DFT results

Ag3SbO3 in R3c
functional: PBE+D3
directional harmonic mean hole mass ⟨1/m_h*⟩⁻¹: 1.243 m_0

4H-SiC, +2.4% [1-100] uniaxial strain
functional: DFT (r2SCAN)
directional harmonic mean hole mass ⟨1/m_h*⟩⁻¹: 0.685 m_0
total energy per atom referenced to zero strain: 9.020 meV per atom
uniaxial tensile stress (negative in compression): 11.66 GPa
experimental value: unstrained SiC (4H, P63mc): hole mass = 1 m_e (density-of-states)

tetragonal ZrSnO3 in P4mm
functional: DFT (PBEsol)
directional harmonic mean hole mass ⟨1/m_h*⟩⁻¹: 0.499 m_0

monoclinic Cu7InO4 in P2/m, -1.5% (100) biaxial strain
functional: DFT (r2SCAN)
remark: doubtful
directional harmonic mean hole mass ⟨1/m_h*⟩⁻¹: 1.110 m_0

tetragonal Zr2CaBaO6 in P4/mmm
functional: mBJ
remark: doubtful
directional harmonic mean hole mass ⟨1/m_h*⟩⁻¹: 1.547 m_0

trigonal AlBN2 in P-3m1, external pressure of 3 GPa
functional: revPBE+D3(BJ)
directional harmonic mean hole mass ⟨1/m_h*⟩⁻¹: 2.331 m_0

monoclinic CdPbSe2 in Cm, keeping the PbCdS2 lattice
functional: r2SCAN+rVV10
directional harmonic mean hole mass ⟨1/m_h*⟩⁻¹: 0.673 m_0

gamma-MgH2, -1% (001) biaxial strain
functional: TPSS
directional harmonic mean hole mass ⟨1/m_h*⟩⁻¹: 1.325 m_0

Ge2SbScSe5, ultrathin sheet, both in-plane lattice constants changed by -1%
functional: DFT (PBEsol)
remark: doubtful
directional harmonic mean hole mass ⟨1/m_h*⟩⁻¹: 0.221 m_0

Sb4Se3Te3 in Pmn21, +1% biaxial strain in the (010) plane, other dimensions held
functional: PBE+D3(BJ)
directional harmonic mean hole mass ⟨1/m_h*⟩⁻¹: 0.808 m_0
total energy per atom referenced to zero strain: 1.570 meV per atom
direction-averaged in-plane stress σ_ip (positive for tension): 0.892 GPa

Na3Li2F5 in R-3m, +4.5% uniaxial strain along [0001]
functional: DFT (PBE)
directional harmonic mean hole mass ⟨1/m_h*⟩⁻¹: 2.721 m_0

trigonal AlGaCu2O4 in P-3m1, +2% strain along the [0001] axis, no transverse cell relaxation
functional: revPBE+D3(BJ)
remark: doubtful
directional harmonic mean hole mass ⟨1/m_h*⟩⁻¹: 1.855 m_0

NaLi2F3 in P2/m, -1% biaxial strain in the (010) plane
functional: DFT (PBEsol)
remark: doubtful
directional harmonic mean hole mass ⟨1/m_h*⟩⁻¹: 2.442 m_0

Ba2Zr2Ti3O12 in R-3, +1.5% uniaxial strain along [11-20]
functional: DFT (PBEsol)
remark: doubtful
directional harmonic mean hole mass ⟨1/m_h*⟩⁻¹: 2.227 m_0

orthorhombic WMo3Se8 in Pmm2, +0.75% (010) biaxial strain
functional: GFN1-xTB (tight binding)
directional harmonic mean hole mass ⟨1/m_h*⟩⁻¹: 0.936 m_0
total energy per atom referenced to zero strain: 1.094 meV per atom
direction-averaged in-plane stress σ_ip (positive for tension): 1.187 GPa

monoclinic HfY2SiO7 in Cm
functional: DFT (PBE)
remark: doubtful
directional harmonic mean hole mass ⟨1/m_h*⟩⁻¹: 1.753 m_0

Na2CO3 in C2/m
functional: DFT (PBE)
remark: doubtful
directional harmonic mean hole mass ⟨1/m_h*⟩⁻¹: 3.133 m_0

BiSbSeTe2, ultrathin sheet, both in-plane lattice constants changed by +3%
functional: DFT (PBEsol)
directional harmonic mean hole mass ⟨1/m_h*⟩⁻¹: 0.553 m_0
total energy per atom referenced to zero strain: 12.51 meV per atom
average in-plane stress (tensile positive): 2.173 N/m

antifluorite Be2C, -0.75% [111] uniaxial strain
functional: DFT (PBE)
directional harmonic mean hole mass ⟨1/m_h*⟩⁻¹: 0.299 m_0

tetragonal SnZn4SiO8 in I-4
functional: DFT (PBEsol)
remark: doubtful
directional harmonic mean hole mass ⟨1/m_h*⟩⁻¹: 3.545 m_0

aphthitalite (NaK3S2O8), -1.2% (10-10) biaxial strain
functional: optB88-vdW
remark: doubtful
directional harmonic mean hole mass ⟨1/m_h*⟩⁻¹: 5.284 m_0

rhombohedral Al2InSc2N5 in R-3m, -2.4% (11-20) biaxial strain
functional: DFT (PBE)
directional harmonic mean hole mass ⟨1/m_h*⟩⁻¹: 0.624 m_0
total energy per atom referenced to zero strain: 18.91 meV per atom
direction-averaged in-plane stress σ_ip (positive for tension): -12.14 GPa

Sr2MnTeO6 in I4/m
functional: PW91+U
remark: not the ground state; doubtful
directional harmonic mean hole mass ⟨1/m_h*⟩⁻¹: 0.883 m_0

cubic SiSn in F-43m
functional: MS2
directional harmonic mean hole mass ⟨1/m_h*⟩⁻¹: 0.141 m_0